Calculated properties

| compound | space group | theory | result |
|---|---|---|---|
| Ga4GeS4 | I-4 | r²SCAN | density ρ 3.98 g/cm³; energy above the convex hull of competing phases 29 meV per atom; cohesive energy per atom 3.67 eV atom⁻¹ |
| BaGa3SCl3 | Pm-3m | r²SCAN+D3 | average volume per atom 28.4 Å3/atom |
| Ru4AlSi3 | R3 | r²SCAN, from the Fermi surface | average plasma frequency 2.52 eV |
| TlAgS | Pnma | r²SCAN+rVV10 | electron density-of-states effective mass 0.60 mₑ; effective electron mass m_n* in the direction of lowest mass 0.23 mₑ; maximum directional electron effective mass 0.54 mₑ; energy of the next band above the CBM at the same k-point, relative to the CBM 0.80 eV; hole DOS mass 1.31 mₑ; lowest hole effective mass in any crystal direction 0.60 mₑ |